Calculated properties

compound & space group & system & method & remark & result \\
\hline
reaction W((CH3)3CN)2(N(CH3)2)2(g) + BH3(g) → W(s) + BH2N(CH3)2(g) + HN(CH3)2(g) + 3 C2H4(g) + 2 HCN(g) + 2 H2(g) & - & - & RPBE//rev-vdW-DF2 & this method missed its lab check, putting depositions too far uphill & electronic reaction energy 3.98 eV; reaction free energy with each gas at 1 bar (200 °C) -1.72 eV; reaction free energy with each gas at 1 bar (300 °C) -2.76 eV; reaction free energy with each gas at 1 bar (400 °C) -3.79 eV \\
Ir & Fm-3m & free-standing 3.95 nm thick (110) film, 29 atomic layers, 300 K, current along [1-10] & RPBE on rescaled r2SCAN geometries & not checked against measurements; a lower magnetic state may have been missed & ballistic conductance per width (Fermi level shifted by -0.2 eV) 76.3 G₀/nm; ballistic conductance per width (Fermi level shifted by -0.1 eV) 76.9 G₀/nm; ballistic conductance per width (Fermi level shifted by +0.1 eV) 81.4 G₀/nm; ballistic conductance per width (Fermi level shifted by +0.2 eV) 83.4 G₀/nm \\
amorphous Ga-Zn oxide (Ga:Zn = 2:1) & - & O atom (bonded to 2 Ga and 1 Zn; 2.82 Å from the defect) at an O vacancy (charge +2; the missing O was bonded to 2 Ga and 1 Zn; nearest metals Ga at 2.3 Å, Ga at 2.5 Å, Ga at 2.6 Å, Zn at 3.1 Å and Ga at 3.4 Å) & r²SCAN & such values missed their lab check; a learned potential made the glass & quadrupole coupling C_Q of ¹⁷O 6.33 MHz; field-gradient asymmetry η 0.34 \\
tetragonal (P42/nmc) phase of Hf$_{0.25}$Zr$_{0.75}$O$_2$ doped with Al on 6.25% of cation sites, with 1.56% of the O sites vacant for charge compensation & - & no applied stress, one SQS realization with cell contents Zr$_{23}$Hf$_7$Al$_2$O$_{63}$ & r²SCAN & the same calculation in r2SCAN+rVV10 missed its lab check; the cell is held, and may deform if free & mean static permittivity (at fixed strain) 52.2; lowest principal static permittivity (at fixed strain) 18.8; middle principal static permittivity (at fixed strain) 50.9; highest principal static permittivity (at fixed strain) 86.8 \\
gaseous GaMe2(hmds) & - & name: (bis(trimethylsilyl)amido)dimethylgallium & ωB97M-V//ωB97X-D3(BJ) & not checked against measurements & adiabatic ionization energy 7.67 eV; adiabatic electron affinity 0.14 eV; anion vertical detachment energy 1.30 eV \\
Ru & P63/mmc & adsorbed atomic Br on the (0001) surface, unreconstructed, with the B step (close-packed, with a triangular microfacet), on the vicinal (01-19) surface with terraces 10.5 Å wide on average, between A and B steps in turn, one Br per 8.1 Å of step, with Br at the step, in an fcc hollow, bonded to 2 Ru of the step's edge and 1 Ru of the terrace & r2SCAN+rVV10 on rescaled PBEsol geometries & not checked against measurements & energy relative to its best terrace site -0.20 eV \\
glassy In$_2$O$_3$ & - & In atom (bonded to 6 O; 3.89 Å from the defect) at interstitial H (charge -1; as H on metal; nearest metals In at 2.1 Å, In at 2.2 Å, In at 2.4 Å, In at 2.5 Å and In at 3.2 Å) & LAK on r2SCAN geometries & such values missed their lab check, which had only other elements; a learned potential made the glass; usually not the lowest form at this charge; includes a lasting rearrangement of the glass & quadrupole coupling C_Q of ¹¹⁵In -108 MHz \\
amorphous InGaZnO_x (In/Ga/Zn molar ratio 3/2/1) & - & O atom (neighbours Ga at 1.87 Å (which has 4 O), Ga at 1.93 Å (4 O), In at 2.13 Å (6 O); 1.46 Å from the defect) at an O vacancy (charge +2; the missing O was bonded to 1 In and 2 Ga; nearest metals Ga at 1.7 Å, In at 2.4 Å, Ga at 2.9 Å, Ga at 3.0 Å and In at 3.4 Å) & r2SCAN with a full core hole & such values missed their lab check; a learned potential made the glass; includes a lasting rearrangement of the glass & shift of the onset of the O K-edge absorption (relative to the same atom without the defect) -0.05 eV; shift of the centroid of the O K-edge absorption (relative to the same atom without the defect) -0.33 eV \\
I elimination from adsorbed cyclo[CH(SiI)CHCHCHCH] to adsorbed cyclo[CH(Si)CHCHCHCH] plus adsorbed I on the Si-terminated Mo$_5$Si$_3$(110) surface & - & - & rev-vdW-DF2 & not checked against measurements; a bond is so stretched that an adsorbate may be little more than its pieces & reaction energy (each species adsorbed separately) -0.47 eV \\
S diffusion along the coincidence interface of Cu(111) with Ta-terminated WC-type TaN(0001) & - & matched at 4:3 surface cells, rotated by 30°, TaN strained by -0.6% and -0.6% & RPBE & the same calculation in r2SCAN missed its lab check; an idealized interface & segregation energy from its most stable site in bulk Cu (negative if bound) -1.09 eV \\
oxygen-vacancy–hydrogen complex near the interface of an amorphous HfO$_2$ film on amorphous SiO$_2$ & - & distance from interface 1 into the amorphous SiO$_2$: 0.8 Å & HSE & one site in one model; a nearby site is lower; a lower state of another sort isn't counted; includes a wider rearrangement of the stack; an unsure charge correction; not checked against measurements & binding energy (positive if bound) relative to a free H atom (Fermi level at the CBM of amorphous HfO2) 2.86 eV \\
the reaction Al(dmap)Cl2* → AlCl2* + dmap* on Al-terminated Ni2Al3(10-11) & - & dmap: 1-dimethylamino-2-propoxide & RPBE//rev-vdW-DF2 & this method puts whole depositions too far uphill & reaction energy (each species adsorbed separately) -0.09 eV \\
clean (0001) surface of β-Si$_3$N$_4$ & - & surface N atom (bonded to 2 Si, and to Zr of the adsorbate; 0.2 Å below the adsorbate-free surface's top heavy atom; one of 3 alike) beside intact adsorbed Zr(NMe2)4, surface coverage 0.67 nm⁻² & r2SCAN on r2SCAN+rVV10 geometries & the surface is metastable, as it has a lower form; partly dissociated, with a bond stretched by over 18% & Bader charge of N (ground state) -2.15 e; Bader charge of N (with the core hole, counting its charge) -1.64 e; range of the initial-state N 1s shifts over the like atoms (highest less lowest) 0.22 eV \\
Si(100)-p(2×2) (clean, buckled dimers) & - & band of the Si-O stretch of O bonded to Mo and Si (one mode per cell) at the reacting site after the step MoO2Cl2 → MoO2Cl* + Cl*, in-plane cell area of 1.2 nm² & r2SCAN+rVV10 & not checked against measurements; the product may have lower forms & infrared intensity (per cell, field normal to the surface) 24 km/mol \\
borophosphosilicate glass with three B and two P to 14 Si (modelled as Si28B6P4O75) & - & reaction P=O + HCl → P(Cl)-OH of one molecule with one P=O bond, at one 1.45 Å bond picked as typical, with the attacked P bonded to O at 1.45, O at 1.57, O at 1.57 and O at 1.58 Å, and the double bond's O to 1 P & PBE0-D3(BJ) on r2SCAN+rVV10 geometries & the same calculation in r2SCAN+rVV10 missed its lab check on reaction energies; the glass is a bond-switching model & reaction energy (from the free gas and the empty glass, negative if favourable) 0.81 eV \\
additional beryllium atom in the amorphous W$_{36}$Si$_{14}$N$_{50}$ matrix & - & optimized from starting points in the largest free-volume pockets, avg. over sites & PBEsol on r2SCAN geometries & the same calculation in r2SCAN missed its lab check; a learned potential made the glass; single hops understate the barrier to diffusion & barrier of the easiest single hop 0.73 eV; solution energy at the easiest hop's saddle (against bulk Be) -0.12 eV \\